With transition-state theory on optB88-vdW//r2SCAN+rVV10 (no better than guessing on published processes), we obtain for the initial uptake of WF6 after the inhibitor bis(dimethylamino)dimethylsilane (100 Pa; a full layer wherever it stays) on bare TiN(100) versus amorphous SiO2 with 4.1 OH per nm² (precursor at 10 Pa) (remark: r2SCAN+rVV10 missed its lab check on sticking probabilities; first steps on ideal surfaces, not a film's selectivity; one patch of a glass that a learned potential made; the slab has a lower form; this approach missed its lab check on selectivity) a log₁₀(r(TiN(100))/r(SiO$_2$)), T = 250 °C of 13.3.